DFT results

When a surface As atom (bonded to Ga, and to O and Ru of the adsorbate; 1.5 Å above the adsorbate-free surface's top heavy atom) beside intact adsorbed RuO4 on bare In0.5Ga0.5As(110) (coverage 0.69 per nm²) is calculated with r2SCAN+rVV10 (remark: the alloy is an ordered stand-in; a bond of the surface opens), the bond distance R(As–Ga) is 2.54 Å, the interatomic distance of the As-O bond (substrate to adsorbate) is 1.90 Å and the interatomic distance of the As-Ru bond (substrate to adsorbate) is 2.43 Å.